Computed values

SCAN gives NbTaO5 (space group Pmn21) a conduction-band effective mass of 0.63 mₑ.

PBE gives Y2InGaO6 (space group P-6m2) (at 8 GPa) a calculated minimum direct energy gap of 2.990 eV.

PBE+D3(BJ) gives Mo2SSe3 (space group P-6m2) a V/N of 19 Å3/atom.

PET-MAD-S 1.6 (machine-learned potential) gives SnGe (space group R-3m) (+0.75% uniaxial strain along [11-20]) a V/N of 29 Å3/atom.

r2SCAN+rVV10 gives Sn2Ge3 (space group Cm) a density of states within about 0.2 eV of the Fermi energy of 0.023 states/eV per atom.

PBE predicts that TaGeSi (space group P3212) (+2% biaxial strain in the (11-20) plane, other dimensions held) has a density of states within about 0.2 eV of the Fermi energy of 0.403 states/eV per atom, a strain-induced change in total energy of 16.27 meV per atom and a mean in-plane normal stress in the tension-positive convention of 7.919 GPa.

PBEsol predicts that Cs2TiCl3Br3 (space group R3m) (at 1.5 GPa) has a lowest Γ-point phonon frequency excluding acoustic modes (imaginary reported as negative) of 51.54 cm-1 and an average ε∞ of 4.167.

PBE+D3(BJ) predicts that SbScSeTe2 (space group R3m) has a formation energy from the elements of -0.8 eV/atom.

r2SCAN+SOC gives Zn3Al5Au4 (space group P-42m) a density of states within about 0.4 eV of the Fermi energy of 0.315 states/eV per atom.

PET-MAD-S 1.6 (machine-learned potential) predicts that Ge3Si7 (space group R3m) has a lowest Γ-point phonon frequency excluding acoustic modes (imaginary reported as negative) of 60.87 cm-1.

r2SCAN gives BaMgTe2O7 (space group Ama2) (+3% uniaxial strain along [100], other dimensions held) a strain-induced change in total energy of 8.433 meV per atom and a uniaxial tensile stress (negative in compression) of 6.595 GPa.

GFN1-xTB (tight binding) predicts that SiC (space group R-3m) (+1.6% uniaxial strain along [11-20], other dimensions held) has a strain-induced change in total energy of 3.458 meV per atom and a uniaxial tensile stress (negative in compression) of 5.882 GPa.

PBE predicts that SiAs2O7 (space group P63/m) has an average ε∞ of 3.218, a directionally averaged long-wavelength refractive index of 1.794 and a birefringence (ne − no) of -0.001.

PBE predicts that CrN (space group I4/mmm) has a density of states within about 0.2 eV of the Fermi energy of 0.623 states/eV per atom and a mean carrier speed at the Fermi energy of 3.192 10⁵ m/s.

PBEsol gives WTa (space group Cmmm) (-2.25% uniaxial strain along [001]) a V/N of 16 Å3/atom.

PBEsol gives CsCoCl3 (space group R-3m) (remark: not the ground state) a formation energy from the elements of -1.2 eV/atom.